Calculated properties

r2SCAN meta-GGA predicts that monoclinic ordered Zr$_{0.5}$Ti$_{1.5}$B in Cm has a mean separation ⟨d⟩ between zirconium and its 3 closest neighbors of 2.508 Å and a mean separation ⟨d⟩ between titanium and its 3 closest neighbors of 2.369 Å.